Calculated properties

InGaZnO4 (amorphous, low density, 5.24 g/cm³), O atom (bonded to 1 In and 2 Ga; 2.83 Å from the defect) at an O vacancy holding two H (charge 0; as two H on metals; the missing O was bonded to 2 Ga and 1 Zn; nearest metals Zn at 1.7 Å, Ga at 2.0 Å, Ga at 2.7 Å, Zn at 2.8 Å and Zn at 3.5 Å) by r2SCAN (remark: not checked against measurements; a learned potential made the glass; includes a lasting rearrangement of the glass; with the core hole its sign may differ) → initial-state O 1s binding-energy shift (relative to its element's mean in the defect-free film) 0.07 eV, initial-state O 1s binding-energy shift (relative to the same atom without the defect) 0.09 eV